First-principles data

Compound	Case	Functional	Remark	Result
reaction GeCl₂(OH)(g) → GeCl₂(g) + OH(g)	-	B2GP-PLYP-D3(BJ)//ωB97X-D3(BJ)	not checked against measurements	0 K bond dissociation energy 2.21 eV
Al/Ta co-doped tetragonal HfO₂ (P42/nmc) with 6.25% Al and 6.25% Ta on the cation sites	cell and ions relaxed to zero stress, single Hf₂₈Al₂Ta₂O₆₄ SQS cell	LDA	the same calculation in r2SCAN+rVV10 missed its lab check; the tetragonal cell is distorted, and is tetragonal only on average	mean static dielectric constant at fixed strain 28.7; smallest principal static relative permittivity, strain-clamped 17.4; intermediate principal static dielectric constant (strain-clamped) 29.7; largest principal static εr at constant strain 38.9
amorphous InGaZnO4	reaction Ga-O + H2 → Ga-H + H-O of one molecule with one Ga-O bond, at one 1.89 Å bond picked for a low transition state, with the attacked Ga bonded to 5 O, and the leaving O to 2 Ga and 1 Zn at angles of 96° and 149° to the bond	r2SCAN on r2SCAN+rVV10 geometries	the same calculation in r2SCAN+rVV10 missed its lab check on reaction energies; a learned potential made the glass; other bonds change too; the search is unsure in glasses with a metal; reducing the cations instead may be far more favourable; the attacked bond doesn't fully break	overall reaction energy from the free gas molecule and guest-free glass to the product (negative if downhill) 0.08 eV
gas-phase reaction NbF5(NCMe) → NbF5 + MeCN	NCMe: acetonitrile	a collision-limit estimate on r2SCAN-D4//PBE0-D3(BJ)	not checked against measurements	log10 of an upper bound on the high-pressure rate constant in s⁻¹ at 200 °C 8.9; log10 of an upper bound on the high-pressure rate constant in s⁻¹ at 300 °C 10.4; log10 of an upper bound on the high-pressure rate constant in s⁻¹ at 400 °C 11.4